Calculated properties

amorphous In2O3, In atom (with a share of the trapped electrons; neighbours O at 2.09, 2.27, 2.30 and 2.61 Å; nearest metal In at 2.80 Å; 1.85 Å from the defect) at an O vacancy (charge 0; the missing O was bonded to 3 In; nearest metals In at 1.9 Å, In at 2.0 Å, In at 2.3 Å, In at 2.5 Å and In at 3.4 Å) / r2SCAN (remark: a learned potential made the glass; it may ionize in a larger cell; includes a lasting rearrangement of the glass) / ns(defect) − ns(no defect) within the same atom's sphere 0.17
amorphous Ga-Zn oxide (Ga:Zn = 1:5), Ga atom (with a share of the trapped electrons; neighbours O at 1.87, 1.87 and 1.89 Å; nearest metal Ga at 2.50 Å; 1.58 Å from the defect) at an O vacancy with one H 2.3 Å away (charge -1; as H on metal; the missing O was bonded to 2 Ga and 1 Zn; the metals nearest to the vacant site are Ga at 1.6 Å, Ga at 1.8 Å, Zn at 2.5 Å, Zn at 2.9 Å and Zn at 3.3 Å) / r2SCAN (remark: a learned potential made the glass; metals trap two of the electrons, and in HSE06 such forms are almost never as stable as charge +1) / ns(defect) − ns(no defect) within the same atom's sphere 0.07
amorphous In-Ga-Zn oxide (In:Ga:Zn = 1:3:6), Zn atom (with a share of the trapped electrons; neighbours O at 1.97, 2.09 and 2.21 Å; nearest metal Ga at 2.55 Å; 1.3 Å from the defect) at an O vacancy with one H 2.5 Å away (charge -1; as H on metal; the missing O was bonded to 1 Ga and 2 Zn; the metals nearest to the vacant site are Zn at 1.3 Å, Ga at 1.7 Å, Ga at 2.8 Å, Zn at 2.9 Å and Zn at 3.4 Å) / r2SCAN (remark: a learned potential made the glass; metals trap two of the electrons, and in HSE06 such forms are almost never as stable as charge +1) / ns(defect) − ns(no defect) within the same atom's sphere 0.06
amorphous In-Ga-Zn oxide (In:Ga:Zn = 1:1:2), Zn atom (with a share of the trapped electrons; neighbours O at 2.03 and 2.06 Å; H at 1.72 Å; nearest metal Zn at 2.42 Å; 1.52 Å from the defect) at an O vacancy with one H 2.4 Å away (charge -1; as H on metal; the missing O was bonded to 1 In, 1 Ga and 2 Zn; the metals nearest to the vacant site are Zn at 1.5 Å, Zn at 1.6 Å, In at 2.0 Å, Ga at 3.0 Å and Ga at 3.6 Å) / r2SCAN (remark: a learned potential made the glass; it may ionize in a larger cell; metals trap two of the electrons, and in HSE06 such forms are almost never as stable as charge +1; includes a lasting rearrangement of the glass) / ns(defect) − ns(no defect) within the same atom's sphere 0.10
amorphous In-Zn oxide (In:Zn = 1:3), Zn atom (with a share of the trapped electrons; neighbours O at 1.93, 1.95 and 2.08 Å; nearest metal Zn at 2.44 Å; 1.69 Å from the defect) at an O vacancy with one H 3.7 Å away (charge -1; as H on metal; the missing O was bonded to 4 Zn; the metals nearest to the vacant site are Zn at 1.3 Å, Zn at 1.7 Å, Zn at 1.7 Å, Zn at 2.8 Å and In at 3.3 Å) / r2SCAN (remark: a learned potential made the glass; it may ionize in a larger cell; metals trap two of the electrons, and in HSE06 such forms are almost never as stable as charge +1; includes a lasting rearrangement of the glass) / ns(defect) − ns(no defect) within the same atom's sphere 0.08
amorphous oxide with a metal composition of In:Ga:Zn = 3:1:1, In atom (with a share of the trapped electrons; neighbours O at 2.05, 2.14, 2.26 and 2.26 Å; nearest metal In at 3.01 Å; 1.89 Å from the defect) at an O vacancy (charge 0; the missing O was bonded to 3 In; nearest metals In at 1.7 Å, In at 1.9 Å, In at 2.0 Å, In at 3.6 Å and Zn at 3.7 Å) / r2SCAN (remark: a learned potential made the glass) / ns(defect) − ns(no defect) within the same atom's sphere 0.07
amorphous oxide of In and Ga in the atomic ratio 1:5, Ga atom (with a share of the trapped electrons; neighbours O at 1.96, 1.97, 2.00 and 2.05 Å; nearest metal Ga at 2.50 Å; 1.79 Å from the defect) at an O vacancy (charge 0; the missing O was bonded to 3 Ga; nearest metals Ga at 1.4 Å, Ga at 1.8 Å, Ga at 2.2 Å, Ga at 3.4 Å and Ga at 3.4 Å) / r2SCAN (remark: a learned potential made the glass) / ns(defect) − ns(no defect) within the same atom's sphere 0.09
amorphous oxide with a metal composition of In:Ga:Zn = 2:3:1, Zn atom (with a share of the trapped electrons; neighbours O at 2.04, 2.05 and 2.29 Å; nearest metal Ga at 2.54 Å; 1.56 Å from the defect) at an O vacancy with one H 2.5 Å away (charge -1; as H on metal; the missing O was bonded to 2 Ga and 1 Zn; the metals nearest to the vacant site are Ga at 1.4 Å, Zn at 1.6 Å, Ga at 2.9 Å, Ga at 3.4 Å and Zn at 3.4 Å) / r2SCAN (remark: a learned potential made the glass; metals trap two of the electrons, and in HSE06 such forms are almost never as stable as charge +1) / ns(defect) − ns(no defect) within the same atom's sphere 0.09